Computed values

- rutile VO₂ [P4₂/mnm]: PBEsol net moment 0.3 μB per atom
- beta-Sn₃N₄: r²SCAN shear modulus (Hill average) 38.39 GPa, Young's modulus (Hill average) 104.5 GPa, elastic constant C11 165.6 GPa, elastic constant C12 113.1 GPa, elastic constant C13 78.05 GPa, elastic constant C33 274.4 GPa [measured: Sn3N4 (γ, spinel, Fd-3m): shear modulus = 64 GPa (nanoindentation)]
- InGa₂N₃ [P3̄m1], indium-site tin (Sn_In), 1-in-4 replacement: PBE lattice constant a 3.147 Å, lattice constant c 7.703 Å, mean distance from the doped site to its 6 nearest neighbours 2.265 Å, change in volume per atom 1.535 %
- HfTiSi4 [Amm2]: PET-OMAD-S (machine-learned potential) (remark: without LO-TO splitting) top optical phonon 446 cm⁻¹
- SnZrSe₄, isolated sheet: PBEsol lattice constant a 3.744 Å, lattice constant b 6.644 Å, mean distance to the nearest neighbour 2.681 Å, height between the outermost atoms 3.183 Å, mean distance from Zr to its 6 nearest neighbours 2.689 Å
- rock-salt ScN [Fm-3m], (001) surface, 20.3 Å film: r2SCAN+D3(BJ)-ATM calculated band gap 0.3 eV [measured: bulk ScN (Fm-3m): band gap = 0.9 eV]
- Na2MnCl4 [Pbam], (010) surface, 17.6 Å film: CHGNet 0.3.0 (machine-learned potential) surface energy 0.2 J/m²
- Ge3N4 [I-43d], neutral F interstitial, 28-atom cell: PBE net spin moment of the cell 1 μB, largest spin moment on one atom 0.090 μB
- rammelsbergite (NiAs2) [Pnnm], (100) surface, 9.3 Å film: PBE surface energy 1.2 J/m²
- WSSe [Cm], sheet, 2 layers: PBE (remark: doubtful) electron affinity 3.8 eV
- WGe₂ [I4/mmm], (1 1 0) face, 9.4 Å thick: PET-OMAD-S (machine-learned potential) surface energy 1.7 J/m²
- SnSi₃C₂Ge₂ [P3m1], tin-site indium (In_Sn), 1-in-4 replacement: LDA density of states within about 0.4 eV of the Fermi level 0.114 states/eV per atom
- MgZnO2 [P-4m2], In substituting for Mg, 1 in 8: PBE calculated widest gap near the Fermi level 1.461 eV, calculated gap between filled and empty levels 0.000 eV [measured: Mg0.5Zn0.5O (alloy): band gap = 4.5 eV (film, metastable solid solution)]
- thortveitite-type In₂Si₂O₇: PBE mean distance from Si to its 5 nearest neighbours 1.879 Å
- Ba2SnTiO6 [Fm-3m], Ta substituting for Sn, 1 in 4: LDA (remark: doubtful) net spin moment of the cell 0.332 μB, largest spin moment on one atom 0.081 μB
- WTi₂Si₃Ge₃ [C2]: r²SCAN density 7.364 g/cm³, mean distance to the nearest neighbour 2.583 Å, lattice constant a 4.791 Å, lattice constant b 8.301 Å, lattice constant c 6.598 Å, β of the conventional cell 90.14 °